{"formula": "an isolated pair of neutral Mn and Se atoms", "case": "lowest electronic state found, head-on collision, by centre-of-mass energy", "xc": "scalar-relativistic LDA", "remark": "not checked against measurements", "classical turning point at 1000 eV [Å]": 0.551, "classical turning point at 3000 eV [Å]": 0.3864}
{"formula": "Rh", "sg": "Fm-3m", "case": "Mg migration by the vacancy mechanism, path: the lowest for long-range travel, on Rh's site, paired with a vacancy of Rh", "xc": "GGA-PBEsol", "migration energy [eV]": 2.05}
{"formula": "the reaction SiF2* → SiF* + F* on Si-terminated C49-TiSi2(021) (axes a < c < b)", "xc": "rev-vdW-DF2", "remark": "not checked against measurements", "energy of reaction with all species adsorbed separately [eV]": -0.11}
{"formula": "decomposition of chemisorbed or physisorbed N(CH₃)₂ to surface-bound CH₃NCH₂ and H on Co/Si-terminated CoSi(100)", "xc": "harmonic transition-state theory on optB88-vdW//rev-vdW-DF2", "remark": "the same calculation in rev-vdW-DF2 missed its lab check on barriers", "lg(k_fwd/s⁻¹) at 200 °C": 4.6, "lg(k_fwd/s⁻¹) at 300 °C": 6.1, "lg(k_fwd/s⁻¹) at 400 °C": 7.1, "log10 of the reverse rate constant in s⁻¹ at 300 °C, per site at unit coverages": 8.1}
{"formula": "Hf(NMe2)4 adsorbed on bare β-Si3N4(0001)", "case": "molecularly adsorbed at 0.67 per nm²", "xc": "r2SCAN+rVV10", "remark": "partly dissociated, with a bond stretched by over 18%; the surface is metastable, as it has a lower form", "min. d(Hf–N), adsorbate Hf to surface N [Å]": 2.33, "min. d(N–Si), adsorbate N to surface Si [Å]": 1.79, "maximum change in Hf–N bond length upon adsorption [Å]": 0.446, "maximum change in C–N bond length upon adsorption [Å]": 0.048, "maximum change in C–H bond length upon adsorption [Å]": -0.021}
{"formula": "the reaction MoO2Br2* → MoOBr2* + O* on Mo(321)", "xc": "optB88-vdW//rev-vdW-DF2", "remark": "this method puts whole depositions too far uphill; a pose with a barely broken bond is lower", "energy of reaction with all species adsorbed separately [eV]": -0.26}
{"formula": "OH-covered (0001) face of α-Al₂O₃ bearing 15.3 bridging OH groups per square nanometre", "case": "ordered monolayer of the aminosilane C6H17NSi (O-H* + R-SiMe2(NMe2) → O-SiMe2R* + HNMe2, R = ethyl), 2-molecule cell, 3.41 molecules/nm²", "xc": "rev-vdW-DF2", "remark": "this kind of calculation missed its lab check", "coating thickness t (highest atom of the surface before coating to highest atom of the monolayer, H ignored) [Å]": 4.2}
{"formula": "amorphous SiO2 with 4.1 OH per nm²", "case": "Cl atom (bonded to In; accepting an H bond from O) of intact adsorbed InCl3, coverage 0.69 per nm²", "xc": "r2SCAN ΔSCF on r2SCAN+rVV10 geometries", "remark": "not checked against measurements; one small patch, and a learned potential made the glass; the surface is metastable, as it has a lower form", "EB(Cl 2p3/2) − EB(Cl 2p3/2, Cl bonded to In in InCl₃ gas) [eV]": -0.95, "initial-state term of ΔEB(Cl 2p3/2) relative to Cl attached to In in InCl₃ gas [eV]": -0.32, "Cl 2p3/2 final-state shift (screening part only) vs. In-bonded Cl in InCl₃(g) [eV]": -0.63}
{"formula": "InGaZnO₄ (amorphous, low density, 4.75 g/cm³)", "case": "O atom (bonded to 1 In and 2 Zn; to 1 In and 3 Zn without the defect; 1.69 Å from the defect) at interstitial H (charge -1; as a hydroxyl; nearest metals Ga at 2.4 Å, In at 2.5 Å, Zn at 2.7 Å, In at 2.9 Å and In at 3.0 Å)", "xc": "LAK on r2SCAN geometries", "remark": "such values missed their lab check; a learned potential made the glass; metals trap two of the electrons, and in HSE06 such forms are almost never as stable as charge +1", "NQCC C_Q for ¹⁷O [MHz]": 2.97}
{"formula": "the gas-phase dissociation OtBu⁻ → Me2CO + CH3⁻", "case": "parent molecule: tert-butoxyl radical", "xc": "ωB97M-V//ωB97X-D3(BJ)", "remark": "not checked against measurements", "dissociation energy at 0 K [eV]": 1.83}
{"formula": "a-WO₃", "xc": "r2SCAN+rVV10", "remark": "a learned potential made the glass", "density [g/cm3]": 5.00}
{"formula": "neutral loss of SiH₃ on electron ionization of gaseous Co(SiH₃)(CO)₃ (products: Co(CO)₃⁺ + SiH₃ + 2 e⁻)", "xc": "r2SCAN-D4//ωB97X-D3(BJ)", "remark": "not checked against measurements; the double hybrid and the other functionals disagree", "0 K thermochemical limit for the reaction [eV]": 10.12}
{"formula": "Ag2BiO3", "sg": "Pnna", "case": "r2SCAN structure, axes a < b < c", "xc": "PBEsol + Boltzmann transport with a constant relaxation time", "remark": "the same calculation in r2SCAN missed its lab check on Hall coefficients for a constant mean free path; its Fermi surface is small, so slight doping could change this greatly; so anisotropic that a polycrystal's value can lie far from the mean", "ordinary low-field Hall coefficient RH for B ∥ a at 295 K (negative for electrons) [×10⁻¹⁰ m³/C]": -293, "ordinary Hall coefficient R0 at 295 K in a weak field parallel to b (negative for electron-like carriers) [×10⁻¹⁰ m³/C]": -195, "low-field ordinary Hall coeff. (295 K, B ∥ c, n-type negative) [×10⁻¹⁰ m³/C]": 121, "direction-averaged ordinary low-field Hall coefficient RH at 295 K (negative for electrons) [×10⁻¹⁰ m³/C]": -123}
{"formula": "gas-phase dissociative electron attachment e⁻ + Cu(NH2)(acac) → Cu(NH2) + acac⁻", "case": "acac: acetylacetonato", "xc": "ωB97M-V//ωB97X-D3(BJ)", "remark": "not checked against measurements; the double hybrid and the other functionals disagree", "0 K thermochemical limit for the reaction [eV]": 0.47}
{"formula": "SiBr₃CH₃ on the Si-terminated (10-12) surface of NbSi₂", "xc": "r2SCAN+rVV10//rev-vdW-DF2", "remark": "the same calculation in rev-vdW-DF2 missed its lab check", "ΔE_ads (negative for stable adsorption) [eV]": -0.50, "formation energy with CH₄(g), SiH₄(g), HBr(g) and H₂(g) as reference species [eV]": -2.86}
{"formula": "gas-phase reaction SiHMe(OEt)2 + H2O → SiH(OH)(OEt)2 + CH4", "xc": "PBE0-D3(BJ)", "remark": "not checked against measurements; the barrier from the reactants' complex may be much higher", "HTS − ΣH(separated reactants) at 298 K, one step [kJ/mol]": 153.7, "Eyring activation entropy of one step at 298 K and 1 bar, with separated reactants as reference [J/(mol K)]": -176}